Calculated properties

formula & symmetry & system & theory & remark & result \\
\hline
ordered Sr0.8Ca0.2O & #87 & Li atom occupying a Sr lattice site & r²SCAN with HSE06 band edges & further charges may be stable & zero phonon line (electron capture at charge 0) 3.89 eV; relaxation energy (electron capture at charge 0) 0.92 eV; mean phonon energy (electron capture at charge 0) 43 meV; lower bound on the Huang Rhys factor (electron capture at charge 0) 21.2; classical barrier to nonradiative capture (electron capture at charge 0) 2.42 eV; emission peak if radiative (electron capture at charge 0) 2.98 eV \\
HfI4 & C2/c & Ta on Hf's site & DFT-HSE06 & - & transition level above valence band (+1/0) 1.24 eV; transition level below conduction band (+1/0) 1.62 eV; transition level above valence band (0/-1) 2.39 eV; transition level below conduction band (0/-1) 0.48 eV \\